Calculated properties

α-ZrNI, carriers: electrons; PBEsol, with the gap widened to HSE06's; ε∞ (scissor-corrected to the HSE06 gap) 5.8; ε_static (Eg widened to the HSE06 value) 16.1
Ba2Sn4Te5Se (P-3m1, #164), carriers: both; PBEsol, with the gap widened to HSE06's; ε∞ (scissor-corrected to the HSE06 gap) 18.0; ε_static (Eg widened to the HSE06 value) 651.1
InAlAs2 (R3m, #160), carriers: holes; PBEsol, with the gap widened to HSE06's; ε∞ (scissor-corrected to the HSE06 gap) 9.9; ε_static (Eg widened to the HSE06 value) 12.2
CuAlS2 (Pna21, #33), carriers: electrons; PBEsol, with the gap widened to HSE06's; ε∞ (scissor-corrected to the HSE06 gap) 5.5; ε_static (Eg widened to the HSE06 value) 7.5
WMo2Se2S4 (P3m1, #156), carriers: holes; PBEsol, with the gap widened to HSE06's; ε∞ (scissor-corrected to the HSE06 gap) 12.6; ε_static (Eg widened to the HSE06 value) 12.8
2H-LiTaSe2, carriers: holes; PBEsol, with the gap widened to HSE06's; ε∞ (scissor-corrected to the HSE06 gap) 11.4; ε_static (Eg widened to the HSE06 value) 14.6
cubic BP, carriers: both; PBEsol, with the gap widened to HSE06's; ε∞ (scissor-corrected to the HSE06 gap) 8.3; ε_static (Eg widened to the HSE06 value) 8.4
B2AsP (I-42d), carriers: electrons; PBEsol, with the gap widened to HSE06's; ε∞ (scissor-corrected to the HSE06 gap) 8.7; ε_static (Eg widened to the HSE06 value) 8.8
1T-HfSe2, carriers: holes; PBEsol, with the gap widened to HSE06's; ε∞ (scissor-corrected to the HSE06 gap) 11.5; ε_static (Eg widened to the HSE06 value) 51.6
SnGeBr8 (F-43m), carriers: electrons; PBEsol, with the gap widened to HSE06's; ε∞ (scissor-corrected to the HSE06 gap) 3.0; ε_static (Eg widened to the HSE06 value) 3.6
Cu2Al2Te3Se (Fmm2, #42), carriers: electrons; PBEsol, with the gap widened to HSE06's; ε∞ (scissor-corrected to the HSE06 gap) 8.1; ε_static (Eg widened to the HSE06 value) 9.8
LiAl3SiSb2 (P3m1), carriers: holes; PBEsol, with the gap widened to HSE06's; ε∞ (scissor-corrected to the HSE06 gap) 12.0; ε_static (Eg widened to the HSE06 value) 14.2
CdZn3Te4 (P-43m, #215), carriers: electrons; PBEsol, with the gap widened to HSE06's; ε∞ (scissor-corrected to the HSE06 gap) 7.3; ε_static (Eg widened to the HSE06 value) 10.2
hexagonal Nd2O3, carriers: electrons; PBEsol, with the gap widened to HSE06's (remark: 4f levels left out); ε∞ (scissor-corrected to the HSE06 gap) 4.2; ε_static (Eg widened to the HSE06 value) 25.1
Bi2OSe2 (P4/nmm), carriers: holes; PBEsol, with the gap widened to HSE06's; ε∞ (scissor-corrected to the HSE06 gap) 17.3; ε_static (Eg widened to the HSE06 value) 107.0
2H-GaS; PBEsol, with the gap widened to HSE06's; ε∞ (scissor-corrected to the HSE06 gap) 5.9; ε_static (Eg widened to the HSE06 value) 8.2
YInN2 (R-3m, #166), carriers: electrons; PBEsol, with the gap widened to HSE06's; ε∞ (scissor-corrected to the HSE06 gap) 7.5; ε_static (Eg widened to the HSE06 value) 38.2
Cs2NaPt3RhTe6 (R-3m), carriers: holes; PBEsol, with the gap widened to HSE06's; ε∞ (scissor-corrected to the HSE06 gap) 10.2; ε_static (Eg widened to the HSE06 value) 13.0
chalcopyrite CdSiP2, carriers: holes; PBEsol, with the gap widened to HSE06's; ε∞ (scissor-corrected to the HSE06 gap) 9.5; ε_static (Eg widened to the HSE06 value) 12.0
AlVO4 (Imma, #74), carriers: holes; PBEsol, with the gap widened to HSE06's; ε∞ (scissor-corrected to the HSE06 gap) 4.8; ε_static (Eg widened to the HSE06 value) 28.3
wurtzite SiC; PBEsol, with the gap widened to HSE06's; ε∞ (scissor-corrected to the HSE06 gap) 6.4; ε_static (Eg widened to the HSE06 value) 9.9
InAlSb2 (I-42d, #122), carriers: holes; PBEsol, with the gap widened to HSE06's; ε∞ (scissor-corrected to the HSE06 gap) 11.6; ε_static (Eg widened to the HSE06 value) 13.3
half-Heusler LuNiSb (F-43m), carriers: holes; PBEsol, with the gap widened to HSE06's; ε∞ (scissor-corrected to the HSE06 gap) 18.0; ε_static (Eg widened to the HSE06 value) 21.0
Al2GeTe (I-42d), carriers: holes; PBEsol, with the gap widened to HSE06's; ε∞ (scissor-corrected to the HSE06 gap) 10.1; ε_static (Eg widened to the HSE06 value) 12.2